In2GaP2As [Cm]
functional: DFT-PBEsol
lowest zone-center optical phonon frequency (negative if imaginary): 57.30 cm⁻¹

HfMnIrRh [F-43m]
functional: DFT-PBEsol
lowest zone-center optical phonon frequency (negative if imaginary): 153.0 cm⁻¹

CsKCd2Sb2 [P-3m1]
functional: PET-MAD-S 1.6 (machine-learned potential)
lowest zone-center optical phonon frequency (negative if imaginary): 35.64 cm⁻¹

Ir3Cu2 [R-3m]
functional: DFT-PBEsol
lowest zone-center optical phonon frequency (negative if imaginary): 49.96 cm⁻¹

FeCo3Ni4 [R3m]
functional: DFT-PBEsol
lowest zone-center optical phonon frequency (negative if imaginary): 52.22 cm⁻¹

Co5Pd [P4/mmm]
functional: MEAM (force field)
lowest zone-center optical phonon frequency (negative if imaginary): 97.38 cm⁻¹

Pb4S3Se [P2_1/m]
functional: PET-OMat-S (machine-learned potential)
lowest zone-center optical phonon frequency (negative if imaginary): 14.53 cm⁻¹

BaCuBiAs [P4/nmm]
functional: SevenNet-0 (machine-learned potential)
lowest zone-center optical phonon frequency (negative if imaginary): 21.32 cm⁻¹

Ta4NbC5 [I4/m]
functional: SevenNet-l3i5 (machine-learned potential)
lowest zone-center optical phonon frequency (negative if imaginary): 91.34 cm⁻¹

PdNi4Cu4 [I4/mmm]
functional: DFT-PBEsol
lowest zone-center optical phonon frequency (negative if imaginary): 141.1 cm⁻¹

MnPdTe4 [C2/m]
functional: MACE-MPA-0 (machine-learned potential)
lowest zone-center optical phonon frequency (negative if imaginary): 51.74 cm⁻¹

BaMg2AgZn [I4mm]
functional: PET-MAD-S 1.6 (machine-learned potential)
lowest zone-center optical phonon frequency (negative if imaginary): 82.24 cm⁻¹